Computed values

| Formula | Space group | Case | Theory | Result |
|---|---|---|---|---|
| Fe$_2$K$_6$O$_5$ | No. 8 | - | HSE06 | calculated largest eigenvalue gap in the neighborhood of the Fermi level 2.657 eV; calculated E$_{gap}$ (HOMO-LUMO) 2.657 eV; maximum local spin moment 3.410 μ_B |
| In$_5$P$_3$Sb$_2$ | No. 5 | $\mathrm{V_{In}}^{0}$ defect (site 3 of 3), 40-atom cell | HSE06 | calculated largest eigenvalue gap in the neighborhood of the Fermi level 0.627 eV; calculated E$_{gap}$ (HOMO-LUMO) 0.000 eV |